Within DFT-r2SCAN, Pd diffusion by exchange with a vacancy in tetragonal Nb4N3 (I4/mmm, No. 139) (on the Nb sublattice, in a pair with one Nb vacancy) (remark: not checked against measurements; activation energies built on it missed their lab check) is found to have a migration barrier (within the (001) plane) of 3.75 eV, a upper bound on the migration barrier (in all three dimensions) of 4.23 eV and a top of the highest hop in which the guest moves (above the lowest guest-vacancy pair) of 1.83 eV.